First-principles data

Ni₂Pd₃ [No. 129] was studied in r2SCAN, with a core hole, where its mean Ni 2p3/2 binding energy with a core hole equals 851.81 eV and its range of the Ni 2p3/2 binding energies over the sites equals 0.23 eV.